According to TPSS, V_{O} (q = 0) (4-fold site) in Sr2BiNbO6 in R3, No. 146 (relative to the pure elements, supercell of 30 atoms) has a formation energy E_f of 4.52 eV.
According to HSE06 hybrid DFT, Ta2W5 in R-3m (remark: doubtful: it includes the strain energy of another functional's geometry) has an enthalpy of formation of -0.11 eV per atom.
According to DFT (PBEsol), B substituting for Ge in GeO2 in Ima2 (1 in 12) has a net spin magnetization integrated over the cell of 1 μB and a maximum local spin moment of 0.377 μB.
At the optB88-vdW level, a (101) slab of BaRuP in P4/nmm, No. 129 (11.2 Å thick film) shows a N(E) within ~0.2 eV of EF of 0.738 states/eV per atom.
According to DFT (PBEsol), Ni_{Ir} (q = 0) in MgNi2IrO6 in R3, No. 146 (simulation box of 40 atoms) has a N(E) within ~0.4 eV of EF of 0.540 states/eV per atom, a spin polarisation in the vicinity of the Fermi level of 19.22 %, a net spin magnetization integrated over the cell of 4.983 μB and a maximum local spin moment of 0.775 μB.
At the r2SCAN+SOC level, a (11-20) slab of Sc4C2SbTe in P-6m2, No. 187 (6.9 Å thick film) shows an electron affinity (EA) of 3.42 eV.
According to HSE06 hybrid DFT, a (110) slab of Ta3Ru in Fm-3m, No. 225 (4.5 Å thick film) (remark: doubtful) has a N(E) within ~0.2 eV of EF of 0.596 states/eV per atom.
According to r2SCAN meta-GGA, In_{Ge} (next to 1 Ge and 3 Si) in SnGeSi4 in P3m1, No. 156 (1 of 6 replaced) has a lattice constant a of 4.007 angstrom, a c lattice constant of 19.90 angstrom, a ⟨d⟩ from the doped site to its 4 NNs of 2.559 angstrom and a change in cell volume per atom of 1.196 %.
At the DFT (PBEsol) level, a (100) slab of InGa2Sn in P4/nmm, No. 129 (9.8 Å thick film) shows a N(E) within ~0.2 eV of EF of 0.509 states/eV per atom.
According to DFT (PBEsol), Ni3AuSn6 in C2/m, No. 12 has a N(E) within ~0.4 eV of EF of 0.379 states/eV per atom.
At the DFT (PBEsol) level, Gd2Si2O7 in P2_1/c, No. 14 shows a calculated widest DOS gap near the Fermi level EF of 3.492 eV and a calculated electronic gap between occupied and empty levels of 3.492 eV.
According to WC, Ru_{Rh} in ScRh2NiB in P4/mmm, No. 123 (1 of 12 replaced) has a N(E) within ~0.4 eV of EF of 0.430 states/eV per atom.